Computed values

Li2MgGeCl6 (R3) by r²SCAN => volume 21.1 Å^3/atom
Ca-Rh-Ir-Sn compound Ca2Rh3IrSn4 (P-4m2) by r²SCAN => L* 79, a* (CIELAB colour) 2, CIELAB b* 8, C*ab 8
ordered Mg0.5Cd0.5Te0.25Se0.75 (C2) by r2SCAN+rVV10 => shear modulus G 15.1 GPa, Young modulus 41.0 GPa, Poisson coefficient 0.36, crystal density 4.61 g/cc, bulk modulus of elasticity 48.7 GPa, universal elastic anisotropy (AU) 1.2
ScCu4Si2 (R-3m) by r²SCAN => free-carrier plasma energy without interband screening 5.36 eV, smallest principal value of unscreened ħω_p 4.54 eV, lowest plasmon energy ħω_pl 16.26 eV, Q_LSP (−ε′/ε″) at 633 nm 0.81, opaque-surface solar absorptance α_sol 39 %, visible light transmission (VLT) through a 10 nm film 51 %